hybrid DFT (HSE06) predicts that Sc on Hf's site near the interface of monoclinic HfO2(001) on amorphous SiO2 (interface 2, 1.1 Å deep in monoclinic HfO2, 7 bonds to O) (remark: one site in one model; a metastable level; involves a charge at which the stack's own anions bond to each other; this method missed its lab check; includes rebonding) has a vertical level above valence band of monoclinic HfO2 (charge +1 to 0) of 5.73 eV, a relaxation energy after the vertical transition (charge +1 to 0) of 4.45 eV and a mass-weighted displacement ΔQ between the charge states (+1/0) of 5.6 amu^½ Å. optB88-vdW//rev-vdW-DF2 predicts that the reaction Hf(NH3)I4* → Hf(NH3)I3* + I* on Hf/N-terminated HfN(100) (remark: this method puts whole depositions too far uphill) has a reaction energy (each species adsorbed separately) of 0.35 eV. RPBE molecular dynamics gives one impact of a neutral 25 eV Cl atom on rearranged form of bare β-Si3N4(0001) (incident along the normal, aimed at a point 0.1 Å from the highest Si atom, on a line that passes 0.10 Å from Si 0.6 Å below the top and 1.66 Å from N at the top, slab at 0 K) (remark: not checked against measurements; one trajectory, not a mean) a greatest depth of the Cl (below the host's highest atom, negative above it) of -0.60 Å and a greatest recoil energy of any of the slab's atoms of 14.02 eV. rev-vdW-DF2 predicts that CH2 adsorbed on Si-terminated NbSi2(10-12) precovered with 7.8 CH3 per nm² (1.53 nm² cell) (remark: the surface itself rearranges; an adsorbed state may be short-lived; may include a further rebuilding of the surface) has a net Bader charge on the adsorbate of -1.41 e, a work function change on adsorption of -0.06 eV and a highest harmonic wavenumber of the adsorbate of 2945 cm-1. harmonic transition-state theory on RPBE//rev-vdW-DF2 gives CoH(PF3)4* → Co(PF3)4* + H* on I-precovered Co/Si-terminated CoSi(100) (3.8 I/nm²) (periodic surface cell of 1.56 square nanometres) (remark: the search may have missed a lower arrangement of the layer; may be too fast, as any rise to the separated fragments isn't counted; the reactant is unbound in this method, so this means little) a log10 of the forward rate constant in s⁻¹ (200 °C) of -1.4, a log10 of the forward rate constant in s⁻¹ (300 °C) of 1.0 and a log10 of the forward rate constant in s⁻¹ (400 °C) of 2.7. rev-vdW-DF2//r2SCAN+rVV10 gives the reaction SiH2Cl2(g) → SiHCl2* + H* (dissociative adsorption) at the two atoms of one dimer (bare Si and bare Si) on clean Si(001)-(2×1) surface with one As substituted just below the reaction site (2.36 nm² simulation cell) (remark: not checked against measurements) an adsorption energy before reaction (negative if bound) of -0.41 eV. B2GP-PLYP-D3(BJ)//ωB97X-D3(BJ) gives the gas-phase dissociative ionization e⁻ + Si(OMe)3(dmp) → Si(OMe)3 + dmp⁺ (rearranged) + 2 e⁻ (dmp: 3-dimethylaminopropyl) (remark: not checked against measurements) a thermochemical threshold energy at 0 K of 8.87 eV. DFT (r2SCAN) predicts that a vacant Ga site at the Ga-core 30° Shockley partial dislocation in GaSb (F-43m, cubic) (Burgers vector 1/6⟨112⟩, line along ⟨110⟩, glide plane (111), core structure: glide set, with its core atoms paired along the line, one defect per 17.3 Å of line) (remark: not checked against measurements; includes the potential of a charged line, which depends on the cell) has a transition level above the bulk valence band (0/-1, at the core) of 0.16 eV. r2SCAN on HSE06 geometries gives Cu on Ge's site in diamond-cubic Ge (Fd-3m) (at the measured lattice, charge -1, spin 1, about C3v symmetry, nucleus: Cu with 4 Ge at 2.31 to 2.35 Å, part of the defect and with the most spin) (remark: the ground state is unsure; probably depends on the cell's size; sensitive to the k-mesh) a net spin on the atom (in its Voronoi cell) of 0.281 electrons. HSE06 + one-dimensional multiphonon theory gives the Sb_La defect in hexagonal La2O3 (net spin moment: 1 μB for charge +1, 0 μB for charge 0) (remark: one charge is never the lowest (negative U); the host also self-traps holes; depends on where the coupling is taken; such values missed their lab check badly, and real capture can be far faster) a direct multiphonon capture cross-section at 300 K (hole capture at charge 0) of 1e-15 cm², a direct multiphonon capture cross-section at 150 K (hole capture at charge 0) of 5.7e-16 cm², a direct multiphonon capture cross-section at 450 K (hole capture at charge 0) of 1.8e-15 cm², a direct multiphonon capture coefficient at 300 K (hole capture at charge 0) of 8.1e-09 cm³/s and an activation energy of the capture cross-section near 300 K (hole capture at charge 0) of 0.03 eV. RPBE ΔSCF on r2SCAN+rVV10 geometries predicts that a surface Co atom (bonded to 7 Si, and to Cl of the adsorbate; 0.5 Å below the adsorbate-free surface's top heavy atom) beside reacted GaCl3 (split into Cl2Ga (on Co and Si) and Cl (on Co and Si)) on bare CoSi2(111), ending in a Si-Co-Si trilayer (coverage 0.91 per nm²) (remark: its lab check passed, but had no case like this; its calibration, in a metal, may not carry over; other products may be lower) has a core-level Co 2p3/2 binding energy (from the Fermi level, calibrated to one measured line) of 778.36 eV. DFT (PBEsol) gives Sc/Mo co-doped tetragonal HfO2 (P42/nmc) with 6.25% Sc and 3.12% Mo on the cation sites (zero stress, one Hf29Sc2MoO64 special quasirandom structure (SQS)) (remark: not checked against measurements) a shortest edge of the pseudocubic cell of 5.044 Å, a middle edge of the pseudocubic cell of 5.048 Å and a longest edge of the pseudocubic cell of 5.162 Å. r2SCAN with semicore states gives an O atom (bonded to 2 In and 1 Zn at 1.99 to 2.09 Å) in amorphous In-Ga-Zn oxide (In:Ga:Zn = 5:1:6) (defect-free, quenched sample 6) (remark: such values missed their lab check; a learned potential made the glass) a quadrupole coupling C_Q of ¹⁷O of 4.05 MHz. optB88-vdW//rev-vdW-DF2 predicts that CHOH/Ir(111) (methylcyclopentadienyl precoverage 1.9 nm⁻²) (periodic surface cell of 1.61 square nanometres) (remark: the same calculation in rev-vdW-DF2 missed its lab check on clean surfaces) has a formation energy (against CH4(g), H2O(g) and H2(g)) of 1.04 eV. DD-PBE0 on HSE06 geometries predicts that the C_O–Ca_Hf pair in monoclinic HfO2 (P21/c, monoclinic) (charge -1, spin 1/2, on the O site with 3 Hf at a mean 2.08 Å, about C1 symmetry, nucleus: Ca with 6 O at 2.20 to 2.41 Å, part of the defect, 2.93 Å from the atom with the most spin) has a quadrupole coupling eQVzz/h of ⁴³Ca of -3.90 MHz and a net spin on the atom (in its Voronoi cell) of 0.000 electrons. DFT (PBEsol) predicts that copper at the Σ5 (310)[001] symmetric tilt grain boundary in bcc tantalum (area per solute atom of 1.04 nm²) (remark: the same calculation in r2SCAN missed its lab check) has a segregation energy from a substitutional site in bulk Ta (negative if bound) (most stable site) of -0.83 eV. DFT (r2SCAN) predicts that the Al_Sn–N_O pair in rutile SnO2 (charge +4, C1 symmetry, local vibrational mode: the 3rd highest of 6 found about its light atoms, mainly a stretch of O-Al) (remark: its lab check passed, but had no case like this; the defect has a further local mode, which wasn't calculated) has a harmonic wavenumber of 862 cm-1 and a harmonic wavenumber (¹⁸O in place of ¹⁶O at an O 1.72 Å from the defect's Al) of 837 cm-1. LC-ωPBE-D3(BJ)/SMD//B3LYP-D4 predicts that acidic Si–O hydrolysis (cluster: SiH(GeH3)2-OH, model for: SiGe, etchant: aq. H3O⁺) (3 additional explicit water molecules, 1 M etchant, associative mechanism) (remark: this method missed its lab check; probably too high, as the hydronium must stay beside the bond) has a Gibbs energy of the reactant complex relative to the separated reactants (25 °C) of 28.2 kJ/mol, a Gibbs energy of the first transition state relative to the separated reactants (Si-O forms and H transfer, 25 °C) of 54.5 kJ/mol, a Gibbs energy of the intermediate relative to the separated reactants (adduct, 25 °C) of 44.4 kJ/mol and a Gibbs energy of the second transition state relative to the separated reactants (Si-O breaks and H transfer, 25 °C) of 54.4 kJ/mol. DFT (r2SCAN) gives the Te_O defect in α-Al2O3 (net magnetization 1 μB (q = +5), 0 μB (q = +4), metastable geometry for q = +4) (remark: it has rearranged away from the named sites; an unsure charge correction; this method missed its lab check) a transition level above valence band (+5/+4) of 1.23 eV and a transition level below conduction band (+5/+4) of 5.92 eV. PBE0-D3(BJ)//ωB97X-D3(BJ) predicts that the gas-phase dissociative electron attachment e⁻ + TaCl4(NiPr2) → TaCl4⁻ + NiPr2 (remark: not checked against measurements; a ground state's spin is unsure) has a thermochemical threshold energy at 0 K of 1.43 eV. r2SCAN on HSE06 geometries gives the B_Ga–V_Ga pair in zinc-blende GaAs (F-43m, cubic) (charge -1, spin 1, about Cs symmetry, nucleus: As with 3 Ga at 2.44 to 2.46 Å, 3.78 Å from the atom with the most spin, mean of 2 alike) (remark: rough, as it's sensitive to the k-mesh) a quadrupole coupling eQVzz/h of ⁷⁵As of 39.4 MHz. DFT-LDA gives a bilayer of PtSSe (Se-Pt-S from the bottom) on SnS2 in AbC BcA stacking (sites lettered from the bottom, anions in capitals, strained to a common lattice) (remark: not checked against measurements) an energy relative to AbC AbC stacking of -5.86 meV per unit cell, an interlayer spacing between the facing atomic planes of 2.799 Å, an electrostatic potential step (vacuum above minus below) of -623.3 mV, an interlayer shear mode of rigid layers of 21.2 cm-1 and an interlayer breathing mode of rigid layers of 34.6 cm-1. hybrid DFT (HSE06) predicts that an O atom (bonded to 3 Al at 1.73 to 1.82 Å; 3.3 Å from the defect's centre; 4.1 Å into the amorphous Al2O3 from the interface) at an O vacancy with 2 N in place of 2 O beside it (charge +5; spin moment 1 μB; 0.9 Å into the amorphous Al2O3 from the interface) in a stack of amorphous Al2O3 on an amorphous InGaZn4O7 substrate (remark: one small model of the interface; includes a wider rearrangement of the stack; atoms move off their sites) has an intrinsic-atomic-orbital (IAO) charge of O (ground state) of -0.91 e. hybrid DFT (HSE06) predicts that the C_N–P_Si pair in Si2N2O (Cmc21, orthorhombic) (charge -1, spin 1/2, about C1 symmetry, nucleus: N with 2 Si at 1.68 to 1.70 Å and 1 P at 1.86 Å, 1.86 Å from the atom with the most spin) (remark: this charge is never the stable one) has an isotropic ¹⁴N hyperfine coupling a of 81.3 MHz, an axial ¹⁴N hyperfine coupling b (A∥ = a + 2b) of 8.81 MHz, a quadrupole coupling eQVzz/h of ¹⁴N of -2.34 MHz, a field-gradient asymmetry η of 0.49, a net spin on the atom (in its Voronoi cell) of 0.197 electrons and a net s spin on the atom (in its PAW sphere) of 0.027 electrons. r2SCAN on HSE06 geometries predicts that the Al_Zr–F_O pair in ordered Hf0.5Zr0.5O2 (Pc, monoclinic) (polar orthorhombic phase, Hf and Zr in alternate (001) planes, charge -1, spin 1/2, on the O site with 1 Hf and 2 Zr at a mean 2.11 Å, about C1 symmetry, nucleus: Al with 5 O at 1.90 to 1.98 Å and 1 F at 1.93 Å, part of the defect, 3.95 Å from the atom with the most spin) has a quadrupole coupling eQVzz/h of ²⁷Al of 4.21 MHz and a net spin on the atom (in its Voronoi cell) of 0.000 electrons. DFT (r2SCAN) gives an O atom (bonded to 3 Ga; 3.80 Å from the defect) at interstitial H (charge +1; as a hydroxyl; nearest metals Ga at 2.2 Å, Ga at 2.4 Å, Ga at 2.6 Å, Ga at 3.1 Å and Zn at 3.3 Å) in gallium zinc oxide (amorphous, 2 Ga per 1 Zn) (remark: such values missed their lab check; a learned potential made the glass) a quadrupole coupling C_Q of ¹⁷O of 5.90 MHz and a field-gradient asymmetry η of 0.23. ωB97M-V/C-PCM//B3LYP-D4 gives cleavage of the Si–C bond in Si(OH)3-CH3, a molecular model of low-k organosilicate glass, by the HF2⁻ ion in water (no additional explicit H2O molecules, 1 mol/L etchant, associative route) (remark: this method missed its lab check; with so few waters the separated reactants lie too high, so the etchant seems too reactive) a Gibbs energy of the reactant complex relative to the separated reactants (25 °C) of -4.5 kJ/mol, a Gibbs energy of the first transition state relative to the separated reactants (Si-F forms, 25 °C) of 57.5 kJ/mol, a Gibbs energy of the intermediate relative to the separated reactants (adduct, 25 °C) of 29.0 kJ/mol, a Gibbs energy of the second transition state relative to the separated reactants (Si-C breaks and H transfer, 25 °C) of 141.4 kJ/mol and a Gibbs energy of the product complex relative to the separated reactants (25 °C) of -108.5 kJ/mol. rev-vdW-DF2 gives PH2 adsorbed on Rh(100) a shortest bond from adsorbate P to surface Rh of 2.25 Å and a P-H bond length within the adsorbate of 1.42 Å. ωB97M-V//ωB97X-D3(BJ) gives the gas-phase reaction Mo(MeCp)(CO)(NO) + SiH3NHSiH3 → MoH(N(SiH3)2)(MeCp)(CO)(NO) (second reactant: a molecular model of an imide bridge; surface modeled: silicon nitride) (remark: not checked against measurements) an activation enthalpy at 298 K (from separated reactants, singlet path) of -19.9 kJ/mol. LAK on r2SCAN geometries gives an O atom (bonded to 2 Ga and 1 Zn; 3.28 Å from the defect) at an O vacancy (charge 0; the missing O was bonded to 2 In and 1 Ga; nearest metals Ga at 1.5 Å, In at 1.7 Å, In at 2.5 Å, Ga at 2.8 Å and Zn at 3.1 Å) in amorphous InGaZnO_x (In/Ga/Zn molar ratio 2/3/1) (remark: such values missed their lab check; a learned potential made the glass) a quadrupole coupling C_Q of ¹⁷O of 5.21 MHz. DFT (PBEsol) gives the band of the bend of OH bonded to two Zn (mixed with the twist of SiH2 bonded to two O; the higher in wavenumber of 2 such; one mode per cell) at the reacting site after the step O-H* + O-SiH2(NEt2)* → (O)2SiH2* + HNEt2 (earlier: SiH2(NEt2)2 binds at O-H and loses NEt2 as HNEt2) on a-InGaZnO4 surface at a coverage of 6.9 OH/nm² (slab model with a cell area of 1.2 nm²) (remark: not checked against measurements; one small patch, and a learned potential made the glass; the product may have lower forms) an infrared intensity (per cell, field normal to the surface) of 5.0 km/mol. r2SCAN+rVV10 on rev-vdW-DF2 geometries gives an ordered monolayer of the thiol C18H38S (R-SH → RS* + ½ H2, R = octadecyl) on bare WC(0001), ending in W (3.9 molecules per nm², 2 per cell) (remark: this kind of calculation missed its lab check; such changes were mostly too negative) a change in work function on coating of -2.42 eV.